formula, symmetry, method, K0 [GPa]
Ca4AsBiO, "I4mm, No. 107", DFT-r2SCAN, 51